Simulation summary

Mg2CrTaN4 [P2/m], +1.5% [100] uniaxial strain, lateral dimensions fixed by PBEsol → theoretical band-gap energy 0.00 eV
AuGe4GaSb4 [P2], at a pressure of 3 GPa by HSE06 → theoretical band-gap energy 0.00 eV